Simulation summary

vdW-DF-C09 predicts that ordered W0.5Mo0.5N (P-6m2, no. 187) has a density of states N(E) averaged over approximately EF ± 0.4 eV of 0.456 states/eV per atom.